PBEsol ΔSCF on r²SCAN+rVV10 geometries predicts that a surface Ru atom (bonded to 6 Al and 4 Ru, and to N of the adsorbate; 0.3 Å above the adsorbate-free surface's top heavy atom; one of 2 alike) beside intact adsorbed ZrCp(NMe2)3 on pristine RuAl (110) facet (at a coverage of 1.00/nm²) (remark: its lab check passed, but had no case like this) has a XPS chemical shift of Ru 3d5/2 from the substrate component of 0.29 eV.